DFT results

When a vanadium-on-Nb substitution in tetragonal Ni₂FeNb (I4/mmm) (1/9 substitution) is calculated with PBEsol (remark: doubtful), the density of states within about 0.4 eV of the Fermi level is 0.815 states/eV per atom, the spin polarisation near the Fermi level is -46.17 %, the net spin moment of the cell is 15.6 μB and the largest spin moment on one atom is 1.886 μB.

We ran HSE06 on Ge substituting for Si (5-fold site) in SrCuSi3 (I4mm) (1 in 27) and found that its density of states within about 0.4 eV of the Fermi level is 0.185 states/eV per atom.

When a neutral Co vacancy in Fe7Co (Pmmm) (32-atom cell) is calculated with vdW-DF2, the density of states within about 0.4 eV of the Fermi level is 1.016 states/eV per atom, the spin polarisation near the Fermi level is 10.35 %, the net spin moment of the cell is 68.52 μB and the largest spin moment on one atom is 2.550 μB.

When a neutral Rh-on-Si antisite in orthorhombic RhMgSi₂ (Cmcm) (32-atom supercell) is calculated with HSEsol, the density of states within about 0.4 eV of the Fermi level is 0.257 states/eV per atom.

We ran HSE06 on a Hf-on-Sc substitution in B2 AuSc (1/16 substitution) and found that its density of states within about 0.4 eV of the Fermi level is 0.515 states/eV per atom.

When a neutral Hf-on-Zr antisite in cubic Ni₄ZrHf (F4̄3m) (24-atom supercell) is calculated with TM, the density of states within about 0.4 eV of the Fermi level is 0.858 states/eV per atom.

We ran BEEF-vdW on cubic InNiCoZr (F4̄3m) and found that its density of states within about 0.4 eV of the Fermi level is 0.751 states/eV per atom, its spin polarisation near the Fermi level is -12.73 % and its largest spin moment on one atom is 1.008 μB.

We ran r2SCAN+SOC on Zr2PdAu3 (P4mm) and found that its density of states within about 0.4 eV of the Fermi level is 0.366 states/eV per atom.

When the neutral Se vacancy (site 2 of 3) in rhombohedral La₈P₃Se₅ (R3̄m) (32-atom supercell) is calculated with HSE06, the density of states within about 0.4 eV of the Fermi level is 0.376 states/eV per atom.

We ran r2SCAN on Pb substituting for Bi in Ba4ScBi3O12 (Im-3m) (1 in 6) (remark: doubtful: the cells may differ in a second way, such as a distortion that only some of them made, so their differences needn't come from the stated change) and found that its density of states within about 0.4 eV of the Fermi level is 0.108 states/eV per atom.

When hexagonal palladium silicide (Pd₂Si) (P6̄2m) is calculated with r2SCAN+SOC, the density of states within about 0.4 eV of the Fermi level is 0.213 states/eV per atom.

When La2CrIr3P4 (P-4m2) is calculated with mBEEF (remark: not the ground state), the density of states within about 0.4 eV of the Fermi level is 0.351 states/eV per atom, the spin polarisation near the Fermi level is 6.64 % and the largest spin moment on one atom is 3.180 μB.

When an I-on-Te substitution in hexagonal Pt₂Te (P6₃/mmc) (1/8 substitution) is calculated with PBEsol, the density of states within about 0.4 eV of the Fermi level is 0.486 states/eV per atom.

We ran PBEsol on a Na-on-In substitution in β-W-type InNb₃ (1/8 substitution) and found that its density of states within about 0.4 eV of the Fermi level is 1.296 states/eV per atom.

When a neutral C interstitial in RhPdIn2 (P4/mmm) (32-atom cell) is calculated with HSEsol, the density of states within about 0.4 eV of the Fermi level is 0.321 states/eV per atom.

We ran HSE06 on an In-on-Zn substitution in trigonal Zn₃Co₂Sc₃ (P31m) (1/9 substitution) (remark: doubtful: it relaxed to a cell whose proportions differ from the given one's by over 8%) and found that its density of states within about 0.4 eV of the Fermi level is 0.483 states/eV per atom.